Simulation summary

BaMgAsH (space group P3m1), (11-20) surface, 9.0 Å film
functional: HSE
surface energy per unit area: 0.71 J/m^2

(110) VNi₂Al surface (space group P4/mmm, #123), 9.3 Å thick layer
functional: SG4
surface energy per unit area: 2.29 J/m^2